DFT results

r2SCAN+rVV10 run on amorphous SiO2 with a surface OH density of 4.1 nm⁻², etch step (*O)SiF3 + CF4(g) → *OCF3 + SiF4(g) (CF4 breaking the last Si-O back bond; once the site has reacted with 2 HF), reacting Si initially has nearest neighbors F at 1.56, 1.57 and 1.57 Å and O at 1.60 Å and loses its bond to the one at 1.60 Å, 1.45 nm² cell (remark: one patch of a glass that a learned potential made; one site of one small amorphous model; the surface is metastable, as it has a lower form) finished: Si-F distance at the transition state (a bond that the reaction forms) = 1.68 Å, O-C distance at the transition state (a bond that the reaction forms) = 2.59 Å, fluorine–carbon separation in the transition state for the bond that breaks = 2.37 Å, silicon–oxygen separation in the transition state for the bond that breaks = 1.68 Å